Computed values

Within r2SCAN+rVV10, w-AlN:Fe with Fe at 25% of cation sites (stress-free, Al36Fe12N48 SQS supercell, one configuration) (remark: this method missed its lab check; the gap is narrow, which makes responses unsure; an electronic state is unsure) is found to have a thickness-mode electromechanical coupling coefficient kt² of 5.3 %.
w-ZnO:Co with Co at 16.7% of cation sites (stress-free, Zn40Co8O48 SQS supercell, one configuration) was studied in HSE06 (remark: not checked against measurements; an electronic state is unsure), where its thickness-mode electromechanical coupling coefficient kt² equals 6.8 %.
w-ZnO:Cd with Cd at 8.33% of cation sites ((0001) film, -3% epitaxial strain, one Zn44Cd4O48 SQS supercell) was studied in PBEsol (remark: not checked against measurements; the gap is narrow, which makes responses unsure), where its thickness-mode electromechanical coupling coefficient kt² equals 3.5 %.
Within PBEsol, w-GaN with 4.17% As on the anion sublattice (no external stress, supercell composition Ga48N46As2) (remark: not checked against measurements) is found to have a thickness-mode electromechanical coupling coefficient kt² of 1.5 %.
wurtzite Zn0.67Mg0.33O with Si on 2.08% of the cation sites and compensating vacancies on 2.08% of the cation sites (stress-free, one quasi-random Zn30Mg16SiO48 cell) was studied in LDA (remark: not checked against measurements), where its thickness-mode electromechanical coupling coefficient kt² equals 12.6 %.